Compound & Space group & Functional & Remark & Formation energy per atom [eV/atom] \\
\hline
MoGaO$_3$ & P2$_1$/m, monoclinic & rVV10 & not the ground state; doubtful: it includes the strain energy of another functional's geometry & -1.62 \\
Ti$_6$Nb$_2$CN & Fm$\bar{3}$m, cubic & DFT-LDA & doubtful: it includes the strain energy of another functional's geometry & -0.64 \\